Simulation summary

Formula & Symmetry & Case & Functional & Remark & Result \\
\hline
orthorhombic HfAl & No. 63 & hafnium-on-aluminum-site plus aluminum monovacancy pair & PBEsol & the same calculation in r2SCAN missed its lab check on diffusion in compounds; a lower path may exist & Em along b 2.15 eV; total diffusion barrier along the b axis including defect formation, at stoichiometry and 300 °C 5.26 eV \\
orthorhombic NiSi & No. 62 & molybdenum diffusing interstitially, lattice parameters b < a < c & optB86b-vdW on r2SCAN geometries & not checked against measurements & migration energy along [010] 3.02 eV; migration barrier within the (001) plane 3.04 eV; upper bound on the barrier to 3D long-range migration, Em 3.33 eV; E_sol of Mo at the highest saddle point (μ_Mo = E_bulk) 5.02 eV; energy of the true interstitial relative to the lowest-energy configuration, in which it occupies a host site 2.32 eV; Em for the direct interstitial mechanism, solute never residing on a host site 0.93 eV \\
Al adatom on Al/Y-terminated D019 Al3Y(0001) & - & unreconstructed & r2SCAN & this method missed its lab check on pure metals' adatoms; this ideal face wouldn't be stable in equilibrium & activation energy for migration 0.82 eV \\
bixbyite In2O3 & No. 206 & copper diffusing interstitially, path: the lowest for long-range travel, charge +2 & PBEsol & not checked against measurements & Em 0.25 eV \\
TaC & Fm-3m & Mo migration by the vacancy mechanism, on Ta's site, paired with a vacancy of Ta & RPBE on r2SCAN geometries & not checked against measurements; a lower path may be missing; activation energies built on it missed their lab check & barrier to long-range 3D migration 4.85 eV; E_saddle,max (solute hops) − E_min (solute–vacancy pair) 4.45 eV \\
zinc-blende GaAs & F-43m & O migration by the interstitial mechanism, path: the lowest for long-range travel, charge 0 & HSE06 & - & Em 1.78 eV \\
Mo adatom on the bcc Mo(110) surface & - & unreconstructed surface, larger 126-site supercell & RPBE & the same calculation in r2SCAN missed its lab check & migration energy along [001] 0.57 eV; hopping barrier across [001] 0.57 eV \\
Mo2N & I41/amd & Ta migration by the vacancy mechanism, on Mo's site, paired with a vacancy of Mo & PBEsol on r2SCAN geometries & not checked against measurements; the host's order may not be its lowest; the perfect host can distort, which makes this less sure; a lower path may be missing; activation energies built on it missed their lab check & migration energy along [100] 2.73 eV; E_saddle,max (solute hops) − E_min (solute–vacancy pair) 1.98 eV \\